1. InGaZnO4 in a low-density amorphous state at 5.24 g/cm³, O atom (bonded to 3 In; 3.94 Å from the defect) at an O vacancy (charge +2; the missing O was bonded to 1 In and 2 Zn; nearest metals Zn at 2.2 Å, In at 2.4 Å, Zn at 3.0 Å, Ga at 3.1 Å and Ga at 3.2 Å): r2SCAN meta-GGA (remark: such values missed their lab check; a learned potential made the glass) ¹⁷O quadrupolar coupling constant C_Q 5.06 MHz, η_Q 0.54